* hieratite (potassium fluorosilicate): SevenNet-l3i5 (machine-learned potential) formation energy -3.19 eV per atom; vs experiment: formation enthalpy -2956 kJ/mol (298 K)
* BiMnO₃ (bismuth manganite) (Pnma), (100) slab, 5.6 Å film: HSE electron affinity (EA) 4.31 eV
* RbTlZn2Sb2 (P-3m1), (11-20) surface, 9.0 Å film: HSE theoretical minimum vertical band gap 1.111 eV
* 2H-YCuO₂ (P6₃/mmc), Ta(Y) defect, 25% Ta: GGA-PBEsol (remark: doubtful) net μ_spin per cell 0.469 μ_B, maximum local spin moment 0.195 μ_B
* Mg₃Ge₂ (P4₃2₁2): MACE-MPA-0 (machine-learned potential) (remark: doubtful: it relaxed to a cell whose proportions differ from the given one's by over 8%) formation energy -0.13 eV per atom
* La3FeAl3Si2 (P-62m): GGA-PBEsol average volume per atom 20.8 Å³/atom
* MgLa2Sn9 (P4/mmm), neutral La vacancy, 24-atom cell, from the pure elements: r²SCAN ΔE_f 2.88 eV
* RhCo₃Ni₂ (112̄0) surface (P3m1), 6.3 Å film: r²SCAN E_surf 2.34 J m-2
* CsK3Na4Se2Te2 (I4mm): PBEsol+D3(BJ) (remark: doubtful: it includes the strain energy of another functional's geometry) enthalpy of mixing ΔH_mix from the P4mm end members K₂Na₂SeTe and Cs₂Na₂SeTe 6.391 meV atom⁻¹
* CoRu3GeSi3 (R3): MACE-MPA-0 (machine-learned potential) average volume per atom 13.0 Å³/atom
* TaSn₂S₄Se₂ (P1), Va(Sn)× defect (next to 3 S and 3 Se), 36-atom cell: HSEsol near-Fermi-level density of states (DOS, window half-width ≈ 0.4 eV) 0.036 states/eV per atom
* Sn4AsSeS2 (P2/m), neutral S vacancy (site 1 of 2), 32-atom cell: r2SCAN+rVV10 near-Fermi-level density of states (DOS, window half-width ≈ 0.4 eV) 0.291 states/eV per atom
* Hf₂WGa₂ (100) surface (P4/mbm), 10.3 Å film: r²SCAN electron work function 4.16 eV
* TiVO3 (R3c): GGA-PBEsol (remark: not the ground state; doubtful) average volume per atom 9.8 Å³/atom
* Hf2InC (R3m), (11-20) surface, 4.9 Å film: HSE12s near-Fermi-level density of states (DOS, window half-width ≈ 0.2 eV) 0.605 states/eV per atom
* La2RuNi3Si4 (P-4m2): r²SCAN formation energy -0.82 eV per atom
* Pt12AuSb3 (P4/mmm): r²SCAN near-Fermi-level density of states (DOS, window half-width ≈ 0.4 eV) 0.498 states/eV per atom
* SnPb₃ (I4̄2d): PBEsol+SOC formation energy 0.08 eV per atom
* Ge5S2Se2Te (Cm), (010) surface, 5.9 Å film: rev-vdW-DF2 VBM depth below vacuum 4.95 eV
* In₂O₃ (indium(III) oxide) (C2/m): r²SCAN mean interatomic distance between indium and its 6 nearest neighbouring atoms 2.226 Å
* Rb2Na2Pb4SbAs3 (Cm): GGA-PBEsol mass per unit volume 5.954 g/cc, mean nearest-neighbour (NN) spacing 2.943 Å, a 24.93 Å, cell length b 4.345 Å, c-axis lattice parameter 7.510 Å, β (conventional cell) 107.3 deg
* MnPd2O6 (P-31m), neutral O vacancy, 27-atom cell: PBEsol+DMFT maximum long-time d-shell magnetic moment in the paramagnetic phase 2.996 μ_B, max. instantaneous d moment 3.206 μ_B
* gamma-TiCu, Fe(Cu) defect, 1 in 16: GGA-PBEsol a 3.065 Å, c-axis lattice parameter 5.861 Å, average distance from the dopant site to its 9 nearest neighbors 2.569 Å, change in average atomic volume -0.409 %
* FeCo5Al6 (Cmmm): EAM (force field) Voigt–Reuss–Hill shear modulus 30.50 GPa, Young's modulus E in the Hill approximation 84.84 GPa, Poisson's ratio ν_H in the Hill approximation 0.391, polycrystalline longitudinal elastic wave velocity v_l 5.607 km s⁻¹, S-wave velocity of the polycrystalline material 2.375 km s⁻¹, Debye characteristic temperature from elastic data 339.0 K
* Pt₂Pd₈MgInGe₂ (I4/mmm): PET-OMat-S (machine-learned potential) S-wave velocity of the polycrystalline material 2.093 km s⁻¹, Debye characteristic temperature from elastic data 275.6 K
* Ga₂BN₂As (Imm2): r²SCAN Voigt–Reuss–Hill shear modulus 107.5 GPa, Young's modulus E in the Hill approximation 265.1 GPa, Poisson's ratio ν_H in the Hill approximation 0.233, polycrystalline longitudinal elastic wave velocity v_l 7.321 km s⁻¹, S-wave velocity of the polycrystalline material 4.318 km s⁻¹, Debye characteristic temperature from elastic data 619.5 K
* Bi4Se3Te3 (Cm): HSE06+D3(BJ) theoretical electronic band gap 0.51 eV
* Cu₈Ti₃ (C2/m): optPBE-vdW net magnetization 0.08 μB/atom
* Sc₂PdGa₃ (101̄0) surface (P6₃/mmc), 4.6 Å film: SOGGA (remark: doubtful: it includes the strain energy of another functional's geometry) E_surf 1.47 J m-2
* Ru₄Ni₃, (100)-oriented film, about 8 Å thick ({221} on the underlying cubic axes): GGA-PBEsol electron work function 4.73 eV
* beta-strontium cyanamide (101̄0) surface (R3̄m), 5.7 Å film: r²SCAN VBM depth below vacuum 3.89 eV
* ZrTiFe2Ir2Al2 (P-4m2): DD-r2SCANH theoretical maximum gap around the Fermi energy 0.816 eV, theoretical highest occupied to lowest unoccupied eigenvalue gap 0.816 eV